* La4RuAu (No. 65): DFT-HSE06 density of electronic states g(E) within roughly 0.2 eV on either side of the Fermi level 0.986 states/eV per atom
* MoRhCu (No. 44): WC density of electronic states g(E) within roughly 0.2 eV on either side of the Fermi level 0.656 states/eV per atom, average band velocity magnitude at EF 4.391 10⁵ m/s
* La4PdAg3 (No. 123): HSE12s density of electronic states g(E) within roughly 0.2 eV on either side of the Fermi level 0.856 states/eV per atom
* V2AgCu (No. 99): DFT-r2SCAN density of electronic states g(E) within roughly 0.2 eV on either side of the Fermi level 0.994 states/eV per atom, average band velocity magnitude at EF 2.813 10⁵ m/s, Drude plasma energy ħω_p averaged over directions 4.491 eV, Drude plasma frequency for light polarized in the basal plane 4.807 eV, Drude plasma energy ħω_p along the c axis 3.781 eV, direction-averaged resistivity scaling figure of merit (ρ0λ) 8.236 10⁻¹⁶ Ω m²
* Cu2GaAl3 (No. 115): DFT-PBEsol density of electronic states g(E) within roughly 0.2 eV on either side of the Fermi level 0.284 states/eV per atom, isotropic shear modulus μ (Hill approximation) 57.65 GPa, VRH Young's modulus 145.7 GPa, elastic stiffness constant C11 184.6 GPa, elastic stiffness constant C12 49.95 GPa, elastic stiffness constant C13 69.71 GPa
* W2PtNi (Pmm2): DFT-HSE06 density of electronic states g(E) within roughly 0.2 eV on either side of the Fermi level 0.435 states/eV per atom, average band velocity magnitude at EF 5.500 10⁵ m/s
* IrCu3 (No. 47): DFT-r2SCAN density of electronic states g(E) within roughly 0.2 eV on either side of the Fermi level 0.647 states/eV per atom, average band velocity magnitude at EF 4.838 10⁵ m/s, Drude plasma energy ħω_p averaged over directions 6.418 eV, direction-averaged resistivity scaling figure of merit (ρ0λ) 7.223 10⁻¹⁶ Ω m²
* TiRu4Al3 (P4/mmm): MS0 density of electronic states g(E) within roughly 0.2 eV on either side of the Fermi level 0.675 states/eV per atom
* Nb4AlSiC2 (P-6m2): DFT-r2SCAN density of electronic states g(E) within roughly 0.2 eV on either side of the Fermi level 0.324 states/eV per atom
* GaAs (No. 194): DFT-r2SCAN density of electronic states g(E) within roughly 0.2 eV on either side of the Fermi level 0.387 states/eV per atom, average band velocity magnitude at EF 8.110 10⁵ m/s, E − EZB 454.8 meV/atom
* Sn2Si3C3 (No. 6), -0.5% biaxial strain in the (100) plane: optB88-vdW density of electronic states g(E) within roughly 0.2 eV on either side of the Fermi level 0.188 states/eV per atom
* La4AlGa3 (No. 8), -1% biaxial strain in the (001) plane: vdW-DF3-opt1 density of electronic states g(E) within roughly 0.2 eV on either side of the Fermi level 1.016 states/eV per atom
* WReS3Te (P3m1), +3.38% shear strain between [0001] and [1-100]: DFT (LDA) density of electronic states g(E) within roughly 0.2 eV on either side of the Fermi level 0.385 states/eV per atom
* MgCdCu2 (Fm-3m): SG4 density of electronic states g(E) within roughly 0.2 eV on either side of the Fermi level 0.275 states/eV per atom, average band velocity magnitude at EF 12.26 10⁵ m/s
* C49 ZrSi2, -1.5% uniaxial strain along [100]: WC density of electronic states g(E) within roughly 0.2 eV on either side of the Fermi level 0.248 states/eV per atom
* Ta3CN2 (No. 189): TM density of electronic states g(E) within roughly 0.2 eV on either side of the Fermi level 0.472 states/eV per atom